Calculated properties

formula, symmetry, theory, result
AsMn₂O₇P, Cm, hybrid DFT (HSE06), "calculated smallest direct band-gap energy E_g,dir 4.32 eV"
silver vanadium sulfide (AgVS₂), C2/m, hybrid DFT (HSE06), "calculated smallest direct band-gap energy E_g,dir 1.56 eV"
C₁₀H₁₀F₂S₂, P1̄, hybrid DFT (HSE06), "calculated smallest direct band-gap energy E_g,dir 4.21 eV; calculated SOC-corrected band gap 4.21 eV"
cesium yttrium plutonium sulfide (Cs₂YPuS₄), P2/m, hybrid DFT (HSE06), "calculated smallest direct band-gap energy E_g,dir 1.90 eV"